DFT results

interstitial H near the interface of amorphous La2O3 on amorphous SiO2, 1.6 Å into the amorphous La2O3 from interface 2, bonded to 1 La + 1 O at charge +1, bonded to 4 La at charge -1; HSE (remark: one site in one model; a metastable level; includes a wider rearrangement of the stack; the H stays a proton, with its electrons on the stack's own atoms; not converged with the cell's size; its depth differs with its charge; this method missed its lab check); transition level above valence band of amorphous La2O3 (0/-1) 2.24 eV; transition level below conduction band of amorphous La2O3 (0/-1) 2.48 eV; transition level above valence band of amorphous SiO2 (0/-1) 4.38 eV; transition level below conduction band of amorphous SiO2 (0/-1) 3.09 eV